Calculated properties

diffusion of the interstitial H along the Σ3 (112)[1-10] symmetric tilt grain boundary in rock-salt TiN / DFT (PBEsol) (remark: not checked against measurements) / segregation energy from the same defect in bulk TiN (negative if bound): -2.61 eV